DFT results

Br2 on clean Mo(110), coverage 0.89 per nm², reacted: split into 2 × Br (on Mo), 1 Br-Br bond opened | rev-vdW-DF2 (remark: the same calculation in r2SCAN+rVV10 missed its lab check) | reactive adsorption energy from the gas (negative if exothermic): -5.63 eV
diamond cubic silicon, substitutional Pt neighboring substitutional Al, charge 0, spin 1/2, about C1 symmetry, nucleus: Pt with 3 Si at 2.34 to 2.35 Å and 1 Al at 2.44 Å, part of the defect, 2.35 Å from the atom with the most spin | DD-PBE0 on HSE06 geometries (remark: transition-metal guests' couplings missed their lab check; the orbital term is left out, and may be large) | axial ¹⁹⁵Pt hyperfine coupling b (A∥ = a + 2b): 234 MHz
I in place of one Si atom in the top plane of the Si-terminated CoSi2(111) surface, I relaxes off the site | RPBE on rescaled rev-vdW-DF2 geometries (remark: the same calculation in rev-vdW-DF2 missed its lab check on pure metals; the thin clean slab is slightly more stable with its upper planes slid) | substitution energy (I taken from gaseous HI minus ½ H2, Si returned to solid Si): -0.23 eV | segregation energy (from the like site 6.1 Å deep, negative if this site is favored): -4.19 eV
reaction RuF5(g) + 5/3 NH3(g) → Ru(s) + 5/6 N2(g) + 5 HF(g) | RPBE//rev-vdW-DF2 (remark: this method missed its lab check, putting depositions too far uphill) | electronic reaction energy: -2.82 eV | reaction free energy with each gas at 1 bar (200 °C): -4.91 eV | reaction free energy with each gas at 1 bar (300 °C): -5.30 eV | reaction free energy with each gas at 1 bar (400 °C): -5.70 eV
NiSi2 (nickel disilicide) (space group Fm-3m, cubic), Rh-on-Ni substitution | DFT (r2SCAN) (remark: not checked against measurements) | relaxation volume: 5.1 Å³ | slope of the formation energy with tensile biaxial strain in the (001) plane: -31 meV/% | slope of the formation energy with tensile strain under uniaxial stress along [100]: -9 meV/%
amorphous LaAlO3, reaction La-O + HF → La-F + H-O of one molecule with one La-O bond, at one 2.53 Å bond picked for a low transition state, with the attacked La bonded to 6 O, and the leaving O to 1 Al and 3 La at angles of 96°, 98° and 174° to the bond | r2SCAN+rVV10 (remark: a learned potential made the glass; other bonds change too; the molecule falls apart with no barrier; the attacked bond doesn't fully break) | zero-point correction to the reaction energy (from the free gas and the empty glass): 0.11 eV
alpha-quartz silica (space group P3221, trigonal), interstitial F atom, energetically preferred configuration in each charge state | hybrid DFT (HSE06) (remark: it may have changed its form; not checked against measurements) | change in formation energy at -2% biaxial strain in the (001) plane (charge -1, Fermi level at the valence band top): 204 meV
H interstitial in an amorphous In-Zn mixed oxide (In:Zn = 1:2 by moles of metal), average over sites | HISS + transition-state theory with r2SCAN prefactors (remark: a learned potential made the glass; not checked against measurements) | log10 of the lowest-barrier hop's rate per second (charge +1, the proton moves to another O, at 100 °C): 2.7 | log10 of the lowest-barrier hop's rate per second (charge +1, the proton moves to another O, at 250 °C): 5.7 | log10 of the lowest-barrier hop's rate per second (charge +1, the proton moves to another O, at 400 °C): 7.5
monoclinic HfO2 (space group P21/c), Mo on Hf's site, net spin 2 μB at charge 0 and 3 μB at charge -1 | DD-r2SCAN (remark: the host also self-traps holes; from an extrapolated curve; such barriers missed their lab check, and real ones can be far lower) | classical capture barrier from the configuration-coordinate curves (hole capture at charge -1): 2.21 eV
zinc-blende Si0.5Ge0.5, Si-site vacancy neighboring a P-on-Ge substitution, ordered phase of the alloy, minimum-energy defect configuration at each q | hybrid DFT (HSE06) (remark: the spin is unsure; not checked against measurements) | relaxation volume (charge -1, Fermi level at the valence band top): -17.8 Å³ | relaxation volume (charge -1, Fermi level at the conduction band bottom): -15.0 Å³ | slope of the formation energy with tensile biaxial strain in the (001) plane (charge -1, Fermi level at the valence band top): 122 meV/% | slope of the formation energy with tensile strain under uniaxial stress along [110] (charge -1, Fermi level at the valence band top, minimum over orientations): 17 meV/% | slope of the formation energy with tensile strain under uniaxial stress along [110] (charge -1, Fermi level at the valence band top, maximum over orientations): 100 meV/%
WN(0001)/w-Ga0.67Sc0.33N(0001)/WN(0001) junction in short circuit with N termination of both electrodes, 8 cation planes thick, ordered alloy with zigzag chains of the rarer cation, NiAs-type WN strained to fit the film, abrupt single-domain model, at the interface that the polarization points away from | r2SCAN+rVV10 (remark: not checked against measurements; an electrode reconstructed) | distance from the film's outermost cations to the electrode's first plane: 2.24 Å | buckling of the electrode's first plane: 0.18 Å | Bader charge of the nearer half of the electrode: -1.71 e/nm² | mean Bader charge of the film's outermost N: -1.21 e | greatest height of the film's N beyond its outermost cations: 0.80 Å
Ni(Me-amd)2 adsorbed on Ni(111), Me-amd: N,N'-dimethylacetamidinate | r2SCAN+rVV10//rev-vdW-DF2 (remark: the same calculation in rev-vdW-DF2 missed its lab check) | adsorption energy (negative if bound): -3.81 eV | formation energy (against Ni(s), CH4(g), NH3(g) and H2(g)): 7.88 eV